Computed values

PBEsol ΔSCF on r²SCAN geometries run on α-quartz SiO₂, defect pair of a Ge-on-Si substitution and a F-on-O substitution, charge -1, atom: F with 1 Si at 1.69 Å, part of the defect (remark: such values missed their lab check, which had only other elements) finished: core-level F 1s binding-energy shift (relative to F on O's site at charge +1) = -6.41 eV
HSE06 ΔSCF on r²SCAN+rVV10 geometries run on bare alpha-Al₂O₃ (0001), F atom (bonded to W, and to Al of the surface; F-W 2.22 Å, F-surface Al 1.75 Å) of intact adsorbed WF6, coverage = 0.73/nm2 (remark: not checked against measurements; partly dissociated, with a bond stretched by over 18%; at best metastable, as a reacted form is lower; a bond of the surface opens) finished: core-level F 1s binding-energy shift (relative to F bonded to W in gaseous WF6) = -2.21 eV
HSE06 ΔSCF on r²SCAN+rVV10 geometries run on bare monoclinic HfO2(-111), F atom (bonded to Hf of the surface) of reacted XeF2 (split into Xe (on Hf) and 2 × F (on Hf)), coverage 0.76 per nm² (remark: not checked against measurements; other products may be lower) finished: core-level F 1s binding-energy shift (relative to F bonded to Xe in gaseous XeF2) = -2.40 eV